DFT results

* NbTaN₂ (space group P-6m2), (11-20) slab, film 7.4 angstroms in thickness: DFT (PBEsol) density of electronic states g(E) within roughly 0.2 eV on either side of the Fermi level 0.539 states/eV per atom
* Mo₆Ti (space group C2/m): DFT (PBEsol) density of electronic states g(E) within roughly 0.2 eV on either side of the Fermi level 0.606 states/eV per atom, modulus of rigidity (Hill average) 105.5 GPa, Hill-averaged Young's modulus 277.9 GPa, Poisson's ratio (Hill) 0.317, polycrystalline P-wave velocity 6.385 km s⁻¹, transverse elastic wave velocity in the polycrystal 3.304 km s⁻¹